Relaxed structures from a DFT study of amorphous Ru36W54N10; melt-quenched

They can include metastable forms, forms that only their symmetry keeps from distorting, and reference structures, such as a clean host or a free molecule. Many lattices were held, and may come from another functional. Learned potentials proposed many of the starting structures, and made any amorphous part.

A cell of the glass (14 N, 50 Ru and 76 W atoms), relaxed in PBEsol with its volume free:
140
Lattice="12.558 0 0 0 12.558 0 0 0 12.558" pbc="T T T"
N 1.387 11.966 0.007
Ru 10.161 0.117 0.264
W 5.629 8.099 0.337
Ru 1.249 8.813 0.481
W 12.193 11.071 0.601
Ru 6.599 3.235 0.654
W 7.776 6.036 0.66
Ru 1.784 2.482 0.878
Ru 10.652 5.238 0.866
W 10.96 2.629 1.039
W 7.868 11.666 1.077
Ru 11.244 8.612 1.241
Ru 7.979 8.919 1.169
W 4.915 11.311 1.407
Ru 3.661 1.056 1.713
Ru 4.793 5.965 1.666
W 8.618 1.707 1.763
W 0.383 4.384 1.83
W 2.266 11.451 1.779
W 4.109 3.598 1.911
N 0.15 2.225 2.16
W 2.315 6.031 2.201
W 3.365 8.566 2.168
Ru 10.072 10.684 2.16
N 1.382 7.87 2.374
N 5.245 7.9 2.441
W 8.65 4.412 2.508
N 0.339 11.568 2.514
W 6.134 1.261 2.632
Ru 12.174 6.685 2.558
W 9.62 7.09 2.559
W 11.477 0.532 2.653
N 7.842 0.083 2.871
W 0.384 9.538 3.044
W 6.975 7.022 3.122
N 5.561 11.77 3.239
N 7.565 2.724 3.368
W 6.096 4.241 3.467
W 5.635 9.654 3.467
W 1.638 1.891 3.588
W 8.183 9.569 3.659
Ru 11.762 3.162 3.82
W 9.498 12.258 4.107
Ru 4.275 2.218 4.232
Ru 2.883 9.956 4.216
W 3.854 12.3 4.153
W 9.434 2.508 4.315
W 2.848 4.346 4.303
W 4.551 6.709 4.297
W 1.047 11.93 4.382
Ru 0.549 5.328 4.541
W 1.807 7.521 4.488
W 10.679 9.685 4.472
W 10.382 5.317 4.576
W 6.902 12.084 4.741
Ru 11.875 7.615 5.095
Ru 8.942 7.56 5.188
Ru 6.746 2.245 5.255
W 11.794 1.028 5.399
W 7.268 5.572 5.434
W 6.417 8.274 5.619
N 3.952 5.286 5.69
Ru 5.281 10.535 5.945
Ru 0.777 3.292 6.019
W 0.709 9.876 5.996
W 2.284 1.291 6.134
N 10.488 6.585 6.211
W 3.396 8.525 6.241
W 8.428 10.182 6.198
Ru 10.958 11.288 6.284
W 8.944 0.848 6.378
W 5.027 0.681 6.522
W 4.813 3.6 6.514
Ru 8.482 3.734 6.483
Ru 2.924 11.369 6.546
W 10.86 3.24 6.61
W 2.321 5.432 6.948
W 12.093 5.594 7
W 5.059 6.338 7.024
W 10.516 8.537 7.215
Ru 0.538 12.25 7.222
N 3.77 2.047 7.363
W 0.999 7.797 7.496
Ru 7.141 12.006 7.513
Ru 7.672 7.657 7.806
W 9.465 5.895 7.943
Ru 5.171 8.778 7.927
Ru 11.022 1.071 8.028
W 6.919 2.1 7.963
Ru 2.307 3.142 8.163
W 6.806 4.884 8.274
Ru 9.613 10.986 8.388
Ru 4.798 11.36 8.378
Ru 2.571 9.832 8.583
N 5.469 3.337 8.698
W 12.218 10.003 8.668
Ru 3.263 7.207 8.816
W 12.236 3.275 8.897
Ru 2.504 12.506 8.866
N 12.161 5.269 9.045
W 7.078 9.989 9.021
W 9.125 3.353 9.061
Ru 8.872 0.783 9.254
Ru 11.71 7.206 9.308
W 4.36 1.639 9.387
Ru 0.402 0.886 9.567
W 4.17 4.627 9.636
Ru 9.637 8.78 9.639
W 5.706 6.872 9.728
W 1.404 5.531 9.909
W 6.415 0.205 9.998
W 1.502 8.297 10.328
Ru 4.546 9.018 10.346
W 8.244 5.857 10.367
Ru 6.626 3.265 10.536
Ru 11.149 11.802 10.487
W 1.95 2.752 10.576
W 10.748 5.046 10.574
W 10.664 1.974 10.83
W 1.277 11.015 10.785
W 8.523 11.408 10.771
W 4.17 11.506 10.766
W 7.66 8.49 11.094
W 11.799 9.118 11.206
N 6.67 6.712 11.575
Ru 2.773 0.618 11.749
W 3.326 7.043 11.689
Ru 8.004 1.306 11.798
Ru 12.513 3.724 11.775
W 5.32 5.179 11.929
Ru 6.277 10.573 11.878
Ru 4.251 2.761 11.965
W 9.95 7.289 12.031
Ru 0.135 1.016 12.114
W 8.852 3.726 12.073
W 0.189 6.533 12.226
Ru 9.758 10.045 12.243
W 2.473 4.704 12.424
Ru 5.581 0.636 12.461
Ru 3.552 9.763 12.526

A cell of the glass (14 N, 50 Ru and 76 W atoms), relaxed in PBEsol with its volume free:
140
Lattice="12.5313 0 0 0 12.5313 0 0 0 12.5313" pbc="T T T"
Ru 6.77 0.357 0.149
W 2.449 0.564 0.372
Ru 10.48 6.703 0.435
W 2.485 3.36 0.455
Ru 8.458 8.373 0.613
W 6.487 10.287 0.564
W 4.412 5.238 0.68
W 0.591 11.124 0.85
W 4.965 2.328 0.96
Ru 10.947 9.342 0.969
N 4.552 7.173 1.172
Ru 7.861 2.566 1.331
W 10.808 2.644 1.261
Ru 1.631 5.879 1.412
Ru 1.736 8.779 1.396
N 9.529 1.158 1.452
Ru 7.558 6.093 1.548
Ru 4.625 12.041 1.511
W 4.443 9.113 1.676
Ru 10.829 12.081 1.742
N 0.02 9.551 2.08
W 8.203 12.295 2.063
Ru 0.809 3.343 2.181
Ru 11.501 5.183 2.211
W 0.49 0.818 2.554
W 6.175 4.121 2.567
W 12.248 7.607 2.654
Ru 9.043 9.985 2.653
W 2.609 11.085 2.665
W 3.025 1.437 2.8
W 9.142 4.372 2.768
Ru 9.626 7.255 2.767
W 7.078 8.349 2.9
W 6.146 1.089 3.018
W 3.324 4.342 3.065
W 5.182 6.667 3.142
Ru 6.317 10.79 3.165
Ru 9.425 1.683 3.545
W 2.519 7.606 3.454
W 12.406 10.779 3.646
W 11.519 3.177 3.96
W 0.968 5.368 4.045
W 7.855 5.949 4.31
W 4.507 9.29 4.294
Ru 4.379 12.145 4.402
W 4.557 2.574 4.457
N 3.097 5.849 4.54
W 9.968 11.52 4.477
W 7.377 2.881 4.595
Ru 10.554 8.928 4.626
Ru 1.47 2.671 4.685
Ru 11.79 0.861 4.939
W 10.979 6.293 4.873
Ru 7.371 12.441 4.906
Ru 0.585 8.111 5.049
Ru 7.948 9.649 4.991
Ru 2.216 9.985 5.045
W 1.556 12.41 4.986
W 5.286 5.012 5.24
Ru 9.657 3.948 5.417
W 6.24 7.509 5.851
N 9.269 5.839 6
W 3.268 7.434 6.031
W 9.43 1.478 6.128
W 2.731 4.527 6.115
N 6.491 3.622 6.221
Ru 12.218 4.008 6.231
W 5.889 10.527 6.224
Ru 12.24 10.505 6.191
N 9.086 11.97 6.233
N 4.715 8.818 6.349
W 3.006 1.477 6.366
W 8.847 7.77 6.471
W 5.542 0.671 6.679
W 0.569 6.222 6.786
W 7.591 5.16 6.938
Ru 3.473 11.497 6.86
W 9.798 10.182 7.041
Ru 11.511 8.169 7.101
Ru 4.863 3.068 7.188
W 0.366 1.859 7.255
Ru 10.9 12.48 7.465
Ru 7.598 2.604 7.605
W 1.612 8.975 7.569
Ru 4.942 5.85 7.667
W 7.786 12.268 7.746
W 10.463 5.627 7.768
W 1.099 11.859 7.814
Ru 10.461 2.967 7.965
Ru 7.47 9.565 8.049
N 2.163 2.203 8.078
W 2.559 6.273 8.43
W 4.776 8.475 8.381
Ru 5.298 11.25 8.699
W 7.196 6.993 8.764
W 3.382 0.771 8.944
Ru 3.061 3.821 8.884
Ru 9.641 8.056 8.932
W 11.921 10.085 9.048
N 12.13 2.501 9.127
W 0.257 4.418 9.094
W 6.072 4.208 9.314
Ru 2.904 10.487 9.252
Ru 8.979 1.267 9.41
W 5.952 1.421 9.368
W 0.076 7.35 9.38
W 8.831 4.217 9.599
W 9.525 11.008 9.646
W 11.658 0.562 9.69
Ru 2.669 8.125 10.013
N 7.344 5.523 10.19
N 5.884 7.867 10.258
Ru 10.935 5.739 10.441
Ru 4.542 6.128 10.446
W 7.155 11.631 10.431
W 7.66 9.033 10.62
W 1.334 11.996 10.622
W 10.877 2.902 10.785
N 2.782 0.886 10.88
Ru 1.621 2.593 10.874
Ru 4.984 9.663 10.862
W 4.401 3.376 11.027
W 2.105 5.34 11.01
W 7.554 2.364 11.242
Ru 8.576 6.677 11.217
W 10.544 8.631 11.152
W 4.581 12.294 11.211
Ru 0.718 9.405 11.257
N 5.522 1.664 11.522
Ru 11.371 11.292 11.547
W 9.619 0.734 11.929
W 6.758 4.751 12.005
W 0.252 7.147 12.179
W 3.019 10.392 12.24
W 12.393 4.488 12.312
W 3.086 7.521 12.311
W 6.038 7.523 12.328
W 8.982 10.763 12.432
Ru 12.377 1.092 12.476
Ru 9.451 4.406 12.519

A cell of the glass (14 N, 50 Ru and 76 W atoms), relaxed in PBEsol with its volume free:
140
Lattice="12.5611 0 0 0 12.5611 0 0 0 12.5611" pbc="T T T"
W 4.243 7.889 0.033
W 7.005 6.522 0.156
W 6.732 9.434 0.211
W 11.924 2.705 0.374
N 12.285 11.322 0.596
W 4.638 2.22 0.674
W 2.066 3.913 0.659
Ru 9.465 10.325 0.689
W 5.816 12.007 0.711
N 10.905 4.435 0.807
N 8.085 4.892 0.914
W 4.346 5.356 0.934
Ru 7.369 1.717 1.042
W 1.516 6.554 0.967
W 11.593 7.601 0.978
Ru 3.46 12.374 1.092
N 1.143 2.101 1.161
Ru 9.941 0.759 1.414
Ru 1.865 9.14 1.366
W 9.364 3.303 1.535
Ru 8.701 8.115 1.648
W 0.132 0.426 1.689
Ru 4.367 9.838 1.82
N 10.225 6.619 2.094
Ru 11.862 9.974 2.133
W 6.549 4.047 2.227
W 6.072 7.482 2.267
W 11.791 5.134 2.523
Ru 7.73 12.319 2.607
W 3.353 7.524 2.661
W 7.064 9.977 2.699
Ru 3.874 3.519 2.757
W 8.527 5.738 2.855
W 1.997 11.21 2.885
W 5.613 1.408 2.951
Ru 11.184 2.366 3.148
W 1.361 2.692 3.09
Ru 1.811 5.292 3.166
N 0.022 11.618 3.215
Ru 0.742 7.844 3.342
Ru 9.455 10.087 3.407
Ru 3.055 0.924 3.458
W 10.709 7.791 3.605
W 4.98 11.452 3.663
W 4.991 5.677 3.834
W 8.354 2.547 3.983
Ru 9.689 0.447 4.163
Ru 8.06 7.836 4.24
Ru 10.087 4.42 4.423
W 5.19 8.766 4.429
W 0.117 0.627 4.505
Ru 2.755 9.462 4.518
W 12.543 10.278 4.749
N 10.53 10.785 4.844
Ru 5.621 3.143 4.86
W 6.916 0.278 5.02
W 0.129 3.881 5.003
W 3.057 4.008 5.105
W 7.335 5.028 5.109
Ru 3.094 6.814 5.086
Ru 12.038 6.268 5.172
Ru 7.21 10.293 5.262
Ru 2.175 11.892 5.445
W 4.385 0.976 5.616
Ru 11.086 2.143 5.844
Ru 1.879 1.917 5.873
N 11.732 8.759 5.984
W 9.729 9.269 6.043
W 9.438 6.374 6.121
W 1.138 8.164 6.1
Ru 4.642 10.804 6.232
W 6.659 7.598 6.288
W 10.843 12.051 6.299
Ru 4.876 5.354 6.536
Ru 8.919 3.483 6.583
W 1.477 5.551 6.745
W 8.735 0.916 6.775
W 3.999 8.482 6.931
N 7.805 9.201 6.918
W 6.689 2.506 7.089
Ru 4.138 2.997 7.241
W 11.18 4.598 7.178
Ru 0.428 0.271 7.42
Ru 12.059 10.139 7.449
W 2.063 10.314 7.49
Ru 6.429 12.117 7.533
Ru 3.161 0.191 7.63
W 11.458 7.436 7.609
Ru 7.567 5.368 7.704
W 0.543 3.067 7.813
W 8.616 10.863 7.899
Ru 10.494 1.992 8.272
Ru 6.233 9.504 8.255
W 8.413 7.832 8.427
W 5.444 6.686 8.546
Ru 2.821 4.722 8.693
W 1.614 7.69 8.742
W 5.244 1.252 8.891
Ru 4.266 11.021 8.983
W 10.735 12.063 9.032
Ru 9.948 5.857 9.131
W 2.561 2.038 9.15
Ru 0.19 5.47 9.169
Ru 8.249 0.723 9.349
Ru 5.857 3.899 9.259
W 8.405 3.48 9.388
N 3.477 6.538 9.392
W 10.517 9.203 9.385
W 3.853 8.579 9.727
Ru 0.083 1.34 9.788
Ru 0.581 9.956 9.803
W 1.863 11.962 9.796
W 11.165 3.634 10.058
Ru 7.529 5.931 10.197
Ru 8.293 10.022 10.441
N 11.377 10.822 10.425
W 6.394 8.311 10.541
W 6.206 11.451 10.464
W 12.031 7.447 10.588
N 9.554 0.155 10.728
Ru 1.234 3.611 10.691
W 4.925 5.894 10.933
W 4.01 0.37 11.078
W 3.964 3.345 11.099
W 2.298 5.974 11.052
W 6.456 1.572 11.174
N 11.278 1.959 11.197
W 9.184 7.854 11.543
W 9.225 2.061 11.589
W 1.777 8.649 11.593
Ru 4.16 10.339 11.693
W 9.461 4.917 11.757
W 11.337 12.544 11.834
W 1.779 1.378 11.939
W 6.747 3.98 11.991
N 10.715 6.582 11.955
W 12.285 5.23 12.074
W 11.666 9.748 12.079
Ru 1.504 11.286 12.24
W 8.282 12.068 12.154
